First-principles data

According to ωB97M-V/SMD//B3LYP-D4, the first intermediate in the aqueous cleavage of the Si-N bond of Si(OH)3-NH2 (a cluster model of silicon nitride) by F⁻ (2 further explicit waters, etchant at 1 mol/L, associative path; at this point: adduct) has a Si-N Wiberg bond order (bond to the leaving group) of 0.71, an intrinsic atomic orbital (IAO) charge on the Si center of 1.86 e, an IAO-derived partial atomic charge on the N being displaced of -1.01 e and a Wiberg bond order of the new Si–F bond of 0.45. At the ωB97M-V/SMD//B3LYP-D4 level, the fifth transition state in the aqueous cleavage of the Si-N bond of Si(NH2)2F-NHSiH3 (a cluster model of silicon nitride) by H3PO4 (3 further explicit waters, etchant at 1 mol/L, associative path; at this point: Si-N breaks) shows a Si-N Wiberg bond order (bond to the leaving group) of 0.04, an intrinsic atomic orbital (IAO) charge on the Si center of 1.90 e and an IAO-derived partial atomic charge on the N being displaced of -1.02 e. At the ωB97M-V/SMD//B3LYP-D4 level, the first intermediate in the aqueous cleavage of the Si-N bond of Si(NH2)F2-N(SiH3)2 (a cluster model of silicon nitride) by F⁻ (3 further explicit waters, etchant at 1 mol/L, associative path; at this point: adduct) shows a Si-N Wiberg bond order (bond to the leaving group) of 0.70, an intrinsic atomic orbital (IAO) charge on the Si center of 1.91 e and an IAO-derived partial atomic charge on the N being displaced of -1.33 e. According to ωB97M-V/SMD//B3LYP-D4, the second transition state in the aqueous cleavage of the Si-N bond of Si(OH)3-N(SiH3)2 (a cluster model of silicon nitride) by water (helped by NH3) (3 further explicit waters, etchant at 1 mol/L, associative path; at this point: Si-N breaks and H transfer) has a Si-N Wiberg bond order (bond to the leaving group) of 0.45, an intrinsic atomic orbital (IAO) charge on the Si center of 1.82 e and an IAO-derived partial atomic charge on the N being displaced of -1.22 e. At the ωB97M-V/SMD//B3LYP-D4 level, the fourth transition state in the aqueous cleavage of the Si-N bond of Si(NH2)2-NH in the ring Si(NH2)2NH(SiH2NH)2 (a cluster model of silicon nitride) by HF2⁻ (3 further explicit waters, etchant at 1 mol/L, associative path; at this point: Si-N breaks) shows a Si-N Wiberg bond order (bond to the leaving group) of 0.20, an intrinsic atomic orbital (IAO) charge on the Si center of 1.81 e and an IAO-derived partial atomic charge on the N being displaced of -1.00 e. At the ωB97M-V/SMD//B3LYP-D4 level, the transition state in the aqueous cleavage of the Si-N bond of Si(NH2)-NH at a corner of the cage Si4(NH)6, whose other corners bear H (a cluster model of silicon nitride) by HF with H3O⁺ (3 further explicit waters, etchant at 1 mol/L, its parts already together, direct path with no adduct; at this point: Si-F forms, Si-N breaks and 2 H transfers) shows a Si-N Wiberg bond order (bond to the leaving group) of 0.50, an intrinsic atomic orbital (IAO) charge on the Si center of 1.73 e, an IAO-derived partial atomic charge on the N being displaced of -0.95 e and a bond order (Wiberg) of the nascent Si–F bond of 0.14. According to ωB97M-V/SMD//B3LYP-D4, the second intermediate in the aqueous cleavage of the Si-N bond of Si(NH2)2(OH)-NHSiH3 (a cluster model of silicon nitride) by acid hydrolysis with H3O⁺ (no further explicit waters, etchant at 1 mol/L, associative path; at this point: adduct) has a Si-N Wiberg bond order (bond to the leaving group) of 0.44, an intrinsic atomic orbital (IAO) charge on the Si center of 1.79 e and an IAO-derived partial atomic charge on the N being displaced of -0.93 e. According to ωB97M-V/SMD//B3LYP-D4, the first transition state in the aqueous cleavage of the Si-N bond of SiH2(NH2)-NHSiH3 (a cluster model of hydrogen-rich nitride or polysilazane) by OH⁻ (3 further explicit waters, etchant at 1 mol/L, associative path; at this point: Si-O forms and H transfer) has a Si-N Wiberg bond order (bond to the leaving group) of 0.79, an intrinsic atomic orbital (IAO) charge on the Si center of 1.23 e, an IAO-derived partial atomic charge on the N being displaced of -1.18 e and a bond order (Wiberg) of the nascent Si–O bond of 0.18. According to ωB97M-V/SMD//B3LYP-D4, the second transition state in the aqueous cleavage of the Si-N bond of Si(OH)3-NHSi(OH)3 (a cluster model of silicon nitride) by water (helped by H3PO4) (3 further explicit waters, etchant at 1 mol/L, associative path; at this point: Si-N breaks and H transfer) (remark: a structure keeps a stray imaginary mode) has a Si-N Wiberg bond order (bond to the leaving group) of 0.19, an intrinsic atomic orbital (IAO) charge on the Si center of 1.91 e and an IAO-derived partial atomic charge on the N being displaced of -1.01 e. At the ωB97M-V/SMD//B3LYP-D4 level, the fourth transition state in the aqueous cleavage of the Si-N bond of Si(NH2)3-NHSiF3 (a cluster model of silicon nitride) by HF (3 further explicit waters, etchant at 1 mol/L, associative path; at this point: Si-N breaks) shows a Si-N Wiberg bond order (bond to the leaving group) of 0.07, an intrinsic atomic orbital (IAO) charge on the Si center of 1.85 e and an IAO-derived partial atomic charge on the N being displaced of -1.25 e. According to ωB97M-V/SMD//B3LYP-D4, the fifth transition state in the aqueous cleavage of the Si-N bond of Si(NH2)2F-N(SiH3)2 (a cluster model of silicon nitride) by H3PO4 (3 further explicit waters, etchant at 1 mol/L, associative path; at this point: 2 H transfers) has a Si-N Wiberg bond order (bond to the leaving group) of 0.55, an intrinsic atomic orbital (IAO) charge on the Si center of 1.78 e and an IAO-derived partial atomic charge on the N being displaced of -1.24 e. According to ωB97M-V/SMD//B3LYP-D4, the third transition state for Si–N bond cleavage by aqueous H3PO4 in the silicon nitride cluster model Si(NH2)3-NHSi(OH)3 (3 further explicit waters, etchant at 1 mol/L, associative path; at this point: H transfer) has a Si-N Wiberg bond order (bond to the leaving group) of 0.44, an intrinsic atomic orbital (IAO) charge on the Si center of 1.75 e and an IAO-derived partial atomic charge on the N being displaced of -0.96 e.